| Crystal | Method | Remark | Terrace hopping rate per path at 100 °C [s⁻¹] |
|---|---|---|---|
| single Ir adatom at a B-type step on Ir(111) with Sb in every other edge site | transition-state theory on RPBE with r²SCAN+rVV10's prefactor | the same calculation in r2SCAN+rVV10 missed its lab check on barriers; the search for paths was incomplete; the adatom is metastable, as it's lower once it enters or rearranges the surface; a saddle lies slightly off the traced path; the added element's arrangement is assumed | 1.1e+08 |